According to GGA-PBEsol, P substituting for Se in Cr2AuSe4 (Fd-3m) (6.25% P) has a unit-cell parameter a of 10.43 Å, a mean distance between the dopant and its 4 nearest neighbours of 2.348 Å and a change in cell volume per atom of -1.239 %.